Computed values

- dissociation of adsorbed N2H4 into 2 adsorbed NH2 on Mo(321) at a Cp precoverage of 2.4 nm⁻², 1.67 nm² cell: r²SCAN+rVV10//rev-vdW-DF2 (remark: the same calculation in rev-vdW-DF2 missed its lab check on clean surfaces' barriers; the layer has a lower arrangement that the search missed; the clean surface's cell may differ in width) transition-state destabilization relative to the clean surface, both energies referenced to the gas (positive = less stable) 0.66 eV
- the reaction CH3CH2I* → CH3CHI* + H* on Ru(0001) precovered with 5.9 Cl per nm², 1.02 nm² cell: RPBE//rev-vdW-DF2 (remark: the barrier may be too high, as the path starts above the reactants' lowest state; the clean surface's value is doubtful) transition-state destabilization relative to the clean surface, both energies referenced to the gas (positive = less stable) 1.33 eV
- elementary step IrF6* → IrF5* + F* on B-covered Ir(211) with 3.7 preadsorbed B atoms per nm², 1.09 nm² cell: r²SCAN+rVV10//rev-vdW-DF2 (remark: the same calculation in rev-vdW-DF2 missed its lab check on clean surfaces' barriers; the clean surface was searched harder than the layer; the clean surface's value is doubtful; further bonds break past the saddle) transition-state destabilization relative to the clean surface, both energies referenced to the gas (positive = less stable) -0.95 eV
- elementary step *H2 → 2 *H on Rh(211) in the presence of 2.2 adsorbed EtCp per nm², 1.78 nm² cell: optB88-vdW//rev-vdW-DF2 (remark: the same calculation in rev-vdW-DF2 missed its lab check on clean surfaces' barriers; the layer rearranges into a higher form than its reference, and a lower one may exist; the search may have missed a lower arrangement of the layer; it binds differently on the clean surface; the clean surface's cell may differ in width) transition-state destabilization relative to the clean surface, both energies referenced to the gas (positive = less stable) 0.46 eV
- splitting of surface-bound SiHCl3 into surface-bound SiHCl2 and Cl on the Co/Si-terminated (100) face of CoSi already carrying 3.4 CO adsorbates per square nanometer, 1.17 nm² cell: optB88-vdW//rev-vdW-DF2 (remark: the same calculation in rev-vdW-DF2 missed its lab check on clean surfaces' barriers; only an estimate, as no saddle converged; the clean surface's value is doubtful) transition-state destabilization relative to the clean surface, both energies referenced to the gas (positive = less stable) -0.22 eV
- the reaction Ti(CH3)2Cp2* → Ti(CH2)(CH3)Cp2* + H* on Si-terminated C54-TiSi2(111) precovered with 17.6 Ti per nm², 1.82 nm² cell: r²SCAN+rVV10//rev-vdW-DF2 (remark: the same calculation in rev-vdW-DF2 missed its lab check on clean surfaces' barriers; the program warned about an electronic state; it binds differently on the clean surface) transition-state destabilization relative to the clean surface, both energies referenced to the gas (positive = less stable) -2.54 eV
- reaction Pt(CH2CHCH2)2* → Pt(CH2CHCH2)* + CH2CHCH2* on Si-terminated PtSi(011) (axes b < a < c) precovered with 3.8 N(CH3)2 per nm², 1.58 nm² cell: rev-vdW-DF2 (remark: this method missed its lab check on clean surfaces' barriers; it binds differently on the clean surface) transition-state destabilization relative to the clean surface, both energies referenced to the gas (positive = less stable) 1.74 eV
- the reaction Ru(C6H6)(chd)* → Ru(cyclo[CCHCHCHCHCH])(chd)* + H* on Al-terminated RuAl(100) precovered with 22.3 Ru per nm², 1.61 nm² cell, chd: 1,3-cyclohexadiene: optB88-vdW//rev-vdW-DF2 (remark: the same calculation in rev-vdW-DF2 missed its lab check on clean surfaces' barriers; the barrier may be far too high, as the path may not begin at the reactant's lowest pose; the program warned about an electronic state; the search may have missed a lower arrangement of the layer; a lower path, on which other bonds change too, may exist; the barrier may be too low, as DFT didn't follow the whole path; it binds differently on the clean surface) transition-state destabilization relative to the clean surface, both energies referenced to the gas (positive = less stable) -5.03 eV
- the reaction Ni(CH2CHCH2)(Cp)* → Ni(cyclo[CCHCHCHCH])(CH2CHCH2)* + H* on Si-terminated NiSi2(111) precovered with 15.6 Ni per nm², 1.15 nm² cell: optB88-vdW//rev-vdW-DF2 (remark: the same calculation in rev-vdW-DF2 missed its lab check on clean surfaces' barriers; it binds differently on the clean surface) transition-state destabilization relative to the clean surface, both energies referenced to the gas (positive = less stable) -0.45 eV